First-principles data

Al2In3N2P3 in R3m ((0001) in-plane biaxial strain of -3%, no out-of-plane cell relaxation) was studied in PBEsol, where its E(ε) − E(0) equals 24.87 meV per atom and its avg. in-plane stress (+ = tension) equals -7.287 GPa. Within DD-r2SCANH, SbGaO3 in R3m is found to have a calculated band gap of 4.77 eV.